Computed values

At the DFT-PBE level, RuCoSi2 in P21 (remark: doubtful: it includes the strain energy of another functional's geometry) shows an energy of formation of -0.5 eV/atom.

At the SCAN level, MoW5C3Si3 in P31m (remark: doubtful: it includes the strain energy of another functional's geometry) shows an energy of mixing from Mo2CSi and W2CSi in the P-6m2 structure of -2.514 meV/atom.